DFT results

crystal	symmetry	theory	magnetization M [μB/atom]
ilmenite-type zinc metagermanate	R3̄, No. 148	HSE	0.0
monoclinic sodium antimony disulfide	C2/c, No. 15	HSE06+D3	0.0
tetragonal scandium monocarbide	I4/mmm, No. 139	r²SCAN	0.0
tetragonal ordered ZnSe₀.₂₅S₀.₇₅	I4̄2m, No. 121	r²SCAN	0.0
hexagonal TcRh	P6̄m2, No. 187	r²SCAN	0.0
orthorhombic molybdenum dioxide	Pnma, No. 62	HSE	0.0
rhombohedral HfZrCO	R3m, No. 160	r²SCAN	0.0
tetragonal La₂CoO₄	I4/mmm, No. 139	r²SCAN	0.0
monoclinic CaGa₄O₇	C2/c, No. 15	HSE	0.0
tetragonal ZnSiSb₂	I4̄2d, No. 122	r2SCAN+rVV10	0.0
CrB-type HfAl	Cmcm, No. 63	r²SCAN	0.0
Ti5Ir	Cmmm	r2SCAN+D4	0.0